{"compound": "Sr2MgSn2", "space_group": "C2/m", "method": "DFT (r2SCAN)", "resistivity × MFP, worst axis [×10⁻¹⁶ Ω m²]": 548}
{"compound": "C15H9BrCl2O", "space_group": "No. 2", "method": "hybrid DFT (HSE06)", "calculated VBM–CBM gap [eV]": 2.89}
{"compound": "Sc3Rh2Ir", "space_group": "No. 164", "method": "DFT (r2SCAN)", "average imaginary part of the interband relative permittivity (800–2500 nm)": 52}
{"compound": "Sc3Ga2Ge3", "space_group": "No. 108", "method": "DFT (r2SCAN)", "average atomic basin volume of scandium from Bader analysis [Å³]": 11.6, "average atomic basin volume of gallium from Bader analysis [Å³]": 19.3, "average atomic basin volume of germanium from Bader analysis [Å³]": 24.1}
{"compound": "RbHSeO4", "space_group": "P1", "method": "DFT (r2SCAN)", "density of states effective mass for electrons [m₀]": 0.64, "effective density of states for electrons at T = 300 K [cm^-3]": 1.3e+19, "energy difference between the first and second conduction bands [eV]": 0.89, "m*_DOS,h [m₀]": 19, "effective density of states at the valence band edge at 300 K [cm^-3]": 2e+21, "energy separation ΔE to the next valence band [eV]": 0.02}
{"compound": "Rb2Y2TeS3", "space_group": "No. 156", "method": "r²SCAN+rVV10", "density of states effective mass for electrons [m₀]": 1.4, "effective density of states for electrons at T = 300 K [cm^-3]": 4.2e+19, "energy difference between the first and second conduction bands [eV]": 0.22, "hole effective mass [m₀]": 0.73, "m*_DOS,h [m₀]": 1.9, "effective density of states at the valence band edge at 300 K [cm^-3]": 6.5e+19}
{"compound": "FePd2Pt", "space_group": "P4/mmm", "method": "DFT (r2SCAN)", "enthalpy of formation [eV atom⁻¹]": -0.21}
{"compound": "Rb3LiCa2F9", "space_group": "No. 164", "method": "DFT (r2SCAN)", "NN Li–F separation [Å]": 2.05, "NN Ca–F separation [Å]": 2.21, "NN Rb–F separation [Å]": 3.00}